DFT results

Compound	Symmetry	System	Theory	Surface energy [J/m2]
TaRhGa	P63/mmc	(11-24) surface plane	r2SCAN	2.08
CaYRuH6	F-43m	(331) surface plane	r2SCAN	0.83
Hf4N3	R-3m	(01-18) surface plane	r2SCAN	1.73
CaPd2Al3	P6/mmm	(10-10) surface plane	r2SCAN	1.20